ωB97X-D3(BJ) gives gaseous LuH2⁻ (singlet, anion of: lutetium dihydride) a Lu(center)–H(ligand) distance of 2.007 Å and a H–Lu–H interatomic angle of 102 deg.
PBE0-D3(BJ) predicts that gaseous LuH3 has a d_Lu-H (central atom-ligand bond) of 1.938 Å, an intrinsic atomic orbital charge on the central Lu of 1.31 e and a q(Lu) of the central atom from Bader analysis of 1.99 e.